DFT results

Measurements on Ti8C5 (R-3m) find a = 6.115, c = 14.9 Å (trigonal ordered).
Q: What does PBE give for Ti8C5 (R-3m, No. 166)?
A: The lattice parameter a is 6.134 angstrom, the lattice parameter c is 14.88 angstrom, the ρ is 4.553 g cm⁻³ and the nearest-neighbor distance averaged over all atoms is 2.116 angstrom.

Q: What does PBE give for a two-dimensional crystal of MnZnPCl (remark: not the ground state)?
A: The lattice parameter a is 4.003 angstrom, the nearest-neighbor distance averaged over all atoms is 2.379 angstrom and the out-of-plane distance between the outermost atoms is 3.509 angstrom.

Q: What does LDA give for Nb2W2Mo (C2/m, No. 12)?
A: The lattice parameter a is 13.06 angstrom, the unit-cell edge length b is 4.488 angstrom, the lattice parameter c is 2.753 angstrom, the ρ is 13.50 g cm⁻³, the nearest-neighbor distance averaged over all atoms is 2.701 angstrom and the lattice parameter β (conventional cell) is 97.94 deg.

Measurements on unstrained MgCO3 (magnesite, R-3c) find a = 4.62, c = 14.99 Å and a density of 3.01 g/cm³ (at STP).
Q: What does PBE give for magnesite (magnesium carbonate) (+3% biaxial strain in the (11-20) plane)?
A: The lattice parameter a is 4.774 angstrom, the lattice parameter c is 15.63 angstrom, the ρ is 2.786 g cm⁻³, the nearest-neighbor distance averaged over all atoms is 1.465 angstrom, the minimum first-shell distance around Mg is 2.124 angstrom and the longest Mg bond length in the first coordination shell is 2.207 angstrom.